Calculated properties

When ordered In0.25Ga0.75P0.25Sb0.75 [P3m1, #156] (ε_[0001] = -1%, uniaxial) is calculated with PBEsol, the lowest optical phonon at the zone centre (negative if imaginary) is 27.08 cm⁻¹.
We ran PBEsol on Hf2Si3C5 [I-4m2, #119] and found that its lowest optical phonon at the zone centre (negative if imaginary) is 53.38 cm⁻¹.
We ran PBEsol on TaNi [P4/nmm] (+0.75% biaxial strain in the (001) plane) and found that its lowest optical phonon at the zone centre (negative if imaginary) is 139.8 cm⁻¹.
We ran PBEsol on NaLi2Zr3Rh3Sn3 [Imm2, #44] (at p = 3 GPa) and found that its lowest optical phonon at the zone centre (negative if imaginary) is 101.1 cm⁻¹.
We ran SevenNet-l3i5 (machine-learned potential) on silver nitrate (AgNO3) [R-3c, #167] and found that its lowest optical phonon at the zone centre (negative if imaginary) is -36.74 cm⁻¹.
We ran r2SCAN on CaLaCu [Cmcm, #63] and found that its lowest optical phonon at the zone centre (negative if imaginary) is 48.30 cm⁻¹.
We ran PBEsol on lead sesquioxide (Pb2O3) [P21/c, #14] (ε_[100] = +2%, uniaxial) and found that its lowest optical phonon at the zone centre (negative if imaginary) is 39.22 cm⁻¹.
We ran GFN1-xTB (tight binding) on ordered Ga0.75Al0.25P0.25As0.75 [Amm2, #38] ((001) biaxial strain, ε_∥ = +1.5%, ε_⊥ = 0) and found that its lowest optical phonon at the zone centre (negative if imaginary) is 50.81 cm⁻¹.